Calculations on near-interfacial V_O defect with one H atom added, a-HfO2 on a-SiO2 (2.7 Å into the amorphous HfO2 from interface 1) with HISS (remark: one site in one model; shallow levels aren't counted; the passivant doesn't stay bonded at the defect; a nearby site is lower; a lower state of another sort isn't counted; includes a wider rearrangement of the stack) yield a most stable defect charge state with the Fermi energy at the amorphous HfO2 valence-band edge of 3 e and a charge state of lowest formation energy at the conduction band minimum of amorphous HfO2 of -1 e.
Calculations on the (Zn_{Ga} + Si_{Ga}) complex in cubic gallium phosphide (charge 0, Cs symmetry, local vibrational mode: the 2nd highest of 3) with r2SCAN yield a kinetic energy distribution (KED) fraction for the Si atom in the defect of 0.54, a largest single-atom fractional contribution to the mode kinetic energy among the 3 P neighbors 2.29 Å away from the Si of the defect of 0.23, a squared amplitude of the normalized mass-weighted eigenvector on a P atom 2.29 Å from the defect Si, 2nd largest of 3 such values of 0.09, a fraction of the mode's kinetic energy on a P atom 2.29 Å from the defect's Si atom (3rd largest fraction among 3 such atoms) of 0.08, a squared amplitude of the normalized mass-weighted eigenvector on a P atom 2.26 Å from the defect Si of 0.02 and an angle between ⟨100⟩ and the displacement of the defect Si atom of 23 deg.
Calculations on the (Ta_{W} + P_{Se}) complex in 2H-tungsten diselenide (2H polytype, at the measured lattice, charge 0, Cs symmetry) with PBEsol yield an average P–W bond length over 2 bonds to the defect P of 2.380 Å.
With LAK on r2SCAN geometries, we obtain for an O atom (bonded to 1 Ga and 2 Zn; to 2 Ga and 2 Zn without the defect; 2.00 Å from the defect) at an O vacancy with one H 2.3 Å away (charge +1; as H on metal; the missing O was bonded to 1 In, 1 Ga and 2 Zn; the metals nearest to the vacant site are Ga at 2.0 Å, Zn at 2.2 Å, Zn at 2.4 Å, In at 3.0 Å and Ga at 3.1 Å) in InGaZnO4 in the amorphous phase (remark: such values missed their lab check; a learned potential made the glass) a ¹⁷O quadrupole coupling constant (C_Q) of 4.87 MHz.
With rev-vdW-DF2, we obtain for gaseous CdBr2 (from the crystal with space group P63mc, 2 formula units per primitive cell) an electric dipole moment of 0.00 D and a lowest harmonic frequency ω_min of 61 cm^-1.
With HSE06-D3//r2SCAN+rVV10, we obtain for SiF4 on the bare (111) surface of bixbyite In2O3 (coverage 0.56 per nm², reacted: split into SiF3 (on O) and F (on In), 1 Si-F bond opened) (remark: not checked against measurements; other products may be lower) a ΔE_ads, reactive, from the gas phase (exothermic < 0) of -1.87 eV.
With PBEsol + non-self-consistent spin-orbit coupling on rescaled r2SCAN geometries, we obtain for a free-standing 3 nm thick (10-10) film of Pd2Al3 (space group P-3m1) (25 atomic layers, both faces Al-terminated) a N(E_F) of 0.244 states/(eV atom).
With LAK on r2SCAN geometries, we obtain for a Zn atom (bonded to 4 O; to 5 O without the defect; 3.73 Å from the defect) at interstitial H (charge -1; as H on metal; nearest metals Zn at 1.6 Å, Zn at 1.6 Å, Ga at 3.0 Å, Zn at 3.5 Å and Zn at 3.6 Å) in amorphous Ga-Zn oxide (Ga:Zn = 1:2) (remark: such values missed their lab check; a learned potential made the glass; usually not the lowest form at this charge; includes a lasting rearrangement of the glass) a ⁶⁷Zn NMR quadrupolar coupling parameter C_Q of -17.8 MHz.
Calculations on diamond (Fd-3m) with As on 1.56% of the C sites (2.8×10²¹ cm⁻³) (periodic array of neutral dopants, at the undoped r2SCAN lattice, no spin-orbit coupling) with HSE06 on r2SCAN geometries (remark: not checked against measurements) yield an electron Fermi energy (E_F − E_c) with the donors replaced by host atoms and their electrons compensated by jellium of 0.442 eV.
Calculations on Zn_{Y} in cubic yttrium oxide (space group Ia-3, no. 206) (charge -2, spin 1/2, on the Y site with 6 O at a mean 2.28 Å, about C1 symmetry, nucleus: Zn with 3 O at 2.00 to 2.07 Å, part of the defect and with the most spin) with PBEsol on HSE06 geometries (remark: this charge is never the stable one) yield a C_Q(⁶⁷Zn) of 30.5 MHz and a Voronoi spin population of the atom of 0.306 electrons.
With LAK on r2SCAN geometries, we obtain for an O atom (of a hydroxyl; neighbours Ga at 1.94 Å (which has 6 O), In at 2.09 Å (4 O); H at 1.002 Å; 1.0 Å from the defect) at interstitial H (charge -1; as a hydroxyl; nearest metals Ga at 2.3 Å, In at 2.6 Å, In at 2.7 Å, Ga at 2.7 Å and Ga at 2.7 Å) in amorphous In-Ga oxide (In:Ga = 1:1) (remark: such values missed their lab check; a learned potential made the glass; metals trap two of the electrons, and in HSE06 such forms are almost never as stable as charge +1; includes a lasting rearrangement of the glass) a ¹⁷O quadrupole coupling constant (C_Q) of 6.64 MHz and an electric-field-gradient (EFG) asymmetry η of 0.23.
Calculations on a bilayer of GaSe-type In2SeTe (Se-In-In-Te from the bottom) in AbbA AbbA stacking (sites lettered from the bottom, anions in capitals) with optB86b-vdW (remark: not checked against measurements; sensitive to the choice of valence shells) yield an E_rel (reference: AbbA BccB stacking) of 105.27 meV per unit cell and a vdW gap d_vdW (atomic plane to atomic plane) of 3.927 Å.